Crystal  Symmetry  Method  Result
tetragonal Sr2PdIn7  P-4m2  r2SCAN  ε_2^inter(3 eV) 12; ε_2^inter(5 eV) 4.4
monoclinic Ga7Al5  C2/m  r2SCAN  ε_2^inter(3 eV) 3.6; ε_2^inter(5 eV) 0.73
Ti2AuC  R-3m  r2SCAN  ε_2^inter(3 eV) 12; ε_2^inter(5 eV) 12
Ca2Ni3Si2  Pmma  r2SCAN  ε_2^inter(0.5 eV) 56; ε_2^inter(0.75 eV) 34; ε_2^inter(1 eV) 26; ε_2^inter(1.25 eV) 33; ε_2^inter(1.5 eV) 24; ε_2^inter(2 eV) 14
cubic LaNi4Zn  F-43m  r2SCAN  ε_2^inter(0.5 eV) 55; ε_2^inter(0.75 eV) 49; ε_2^inter(1 eV) 55; ε_2^inter(1.25 eV) 36; ε_2^inter(1.5 eV) 32; ε_2^inter(2 eV) 22
tetragonal ZrTiZnIn  P4mm  r2SCAN  ε_2^inter(0.5 eV) 50; ε_2^inter(0.75 eV) 43; ε_2^inter(1 eV) 34; ε_2^inter(1.25 eV) 26; ε_2^inter(1.5 eV) 21; ε_2^inter(2 eV) 16
tetragonal NbIn  I4/mmm  r2SCAN  ε_2^inter(3 eV) 23; ε_2^inter(5 eV) 10
tetragonal Hf2Pd2In  P4/mbm  r2SCAN  ε_2^inter(0.5 eV) 33; ε_2^inter(0.75 eV) 35; ε_2^inter(1 eV) 26; ε_2^inter(1.25 eV) 31; ε_2^inter(1.5 eV) 30; ε_2^inter(2 eV) 18
LaZn2Al3  P6/mmm  r2SCAN  ε_2^inter(3 eV) 16; ε_2^inter(5 eV) 6.5
tetragonal YAgAu  I4mm  r2SCAN  ε_2^inter(3 eV) 10; ε_2^inter(5 eV) 6.6
AlSnS2  R-3m  r2SCAN  ε_2^inter(3 eV) 4.5; ε_2^inter(5 eV) 8.9
SrMg6Si2  P4/mmm  r2SCAN  ε_2^inter(3 eV) 10; ε_2^inter(5 eV) 2.7
orthorhombic La2Au3Ga  Imm2  r2SCAN  ε_2^inter(3 eV) 7.7; ε_2^inter(5 eV) 9.4
orthorhombic CuSn  Cmcm  r2SCAN  ε_2^inter(3 eV) 12; ε_2^inter(5 eV) 5.4
tetragonal Ta3ReRu  P4/mmm  r2SCAN  ε_2^inter(0.5 eV) 63; ε_2^inter(0.75 eV) 47; ε_2^inter(1 eV) 34; ε_2^inter(1.25 eV) 34; ε_2^inter(1.5 eV) 30; ε_2^inter(2 eV) 30
Lu3Pt4  R-3  r2SCAN  ε_2^inter(0.5 eV) 82; ε_2^inter(0.75 eV) 55; ε_2^inter(1 eV) 51; ε_2^inter(1.25 eV) 36; ε_2^inter(1.5 eV) 29; ε_2^inter(2 eV) 18
hexagonal CaHfCu4Al2  P-6m2  r2SCAN  ε_2^inter(3 eV) 12; ε_2^inter(5 eV) 7.1
tetragonal BaZnBiF  P4/nmm  r²SCAN+rVV10  ε_2^inter(3 eV) 10; ε_2^inter(5 eV) 7.1
orthorhombic CaAu8Sn2  Immm  r2SCAN  ε_2^inter(0.5 eV) 83; ε_2^inter(0.75 eV) 74; ε_2^inter(1 eV) 52; ε_2^inter(1.25 eV) 41; ε_2^inter(1.5 eV) 29; ε_2^inter(2 eV) 18
orthorhombic YZn3Ga2  Immm  r2SCAN  ε_2^inter(3 eV) 19; ε_2^inter(5 eV) 6.2
orthorhombic LaPd3Ga  Imma  r2SCAN  ε_2^inter(0.5 eV) 71; ε_2^inter(0.75 eV) 52; ε_2^inter(1 eV) 30; ε_2^inter(1.25 eV) 25; ε_2^inter(1.5 eV) 22; ε_2^inter(2 eV) 19
A15 Mo3Si  -  r2SCAN  ε_2^inter(3 eV) 24; ε_2^inter(5 eV) 12
orthorhombic Ca3Mg2In2  Immm  r2SCAN  ε_2^inter(0.5 eV) 32; ε_2^inter(0.75 eV) 26; ε_2^inter(1 eV) 42; ε_2^inter(1.25 eV) 32; ε_2^inter(1.5 eV) 27; ε_2^inter(2 eV) 15
orthorhombic Pt2Al  Pmma  r2SCAN  ε_2^inter(3 eV) 16; ε_2^inter(5 eV) 7.3